Within RPBE, Th diffusion along the coherent interface of Ir(111) with Ru(0001) (coincidence lattice with 1:1 surface cells, θ = 0°, ε(Ru) = 0.5%, 0.5%) (remark: the same calculation in r2SCAN missed its lab check; an idealized interface) is found to have an E$_m$ of the substitutional Th–Ir vacancy pair along [$\bar{1}$01] of 2.43 eV and an E$_m$ of the substitutional Th–Ir vacancy pair along [1$\bar{2}$1] of 2.43 eV.